First-principles data

r²SCAN predicts that CuAgRhY$_{3}$Mg$_{3}$ (P3) has a lattice constant a of 7.593 Å and a lattice constant c of 3.938 Å.
r²SCAN gives Rh substituting for Nb in C15 NbCo2 (Fd-3m) (1 in 8) (remark: doubtful: the cells may be in different spin or electronic states, so their differences needn't come from the stated change) a substitution energy of -2.9 eV.
HISS predicts that the (1 1 0) face of francium thallium chloride FrTlCl$_{3}$ (Fm$\bar{3}$m) (film thickness 11.7 Å) has a theoretical smallest direct gap of 2.261 eV.
HSE06 gives P substituting for O (site 4 of 4) in LiInW2O8 (C2/c) (1 in 32) a theoretical widest gap near the Fermi level of 1.957 eV, a theoretical gap between filled and empty levels of 1.957 eV, a net spin moment of the cell of 1 μB and a largest spin moment on one atom of 0.461 μB.
r²SCAN predicts that Sb substituting for Sn in In2SnTeO8 (Cmmm) (1 in 4) has a lattice constant a of 6.672 Å, a lattice constant b of 6.966 Å, a lattice constant c of 6.442 Å, a mean distance from the doped site to its 6 nearest neighbours of 2.032 Å and a change in volume per atom of 0.703 %.
r²SCAN predicts that the (11-20) surface of Pb2CdSeTe2 (P3m1) (6.6 Å film) has an ionization potential of 5.0 eV.
PBEsol gives Rb8Na4BiAs3 (Imm2) a bulk modulus of 14 GPa.
r²SCAN predicts that Te substituting for Sb (site 2 of 5) in Ga2Al4AsSb5 (C2) (1 in 15) has a lattice constant a of 6.121 Å, a lattice constant b of 18.16 Å, a lattice constant c of 6.122 Å, a mean distance from the doped site to its 4 nearest neighbours of 2.759 Å and a change in volume per atom of 0.769 %.
PBEsol+D3 predicts that the (0001) surface of BiF3 (P-3c1) (7.2 Å film) (remark: doubtful: it includes the strain energy of another functional's geometry) has a surface energy of 0.5 J/m².
r²SCAN predicts that intermetallic Ti$_{2}$W$_{5}$ (Fmmm) has a lattice constant a of 3.170 Å, a lattice constant b of 4.509 Å and a lattice constant c of 31.38 Å.
PET-MAD-S 1.6 (machine-learned potential) predicts that Sr$_{4}$Ba$_{4}$SiGe$_{3}$ (P$\bar{4}$3m) has a transverse speed of sound in a polycrystal of 1.938 km/s and an elastic Debye temperature of 188.1 K.
vdW-DF3-opt2 predicts that the point defect N$_{i}^{×}$ in Sr$_{10}$Si$_{10}$O (C2/m) (42-atom host supercell) has a density of states within about 0.4 eV of the Fermi level of 0.279 states/eV per atom.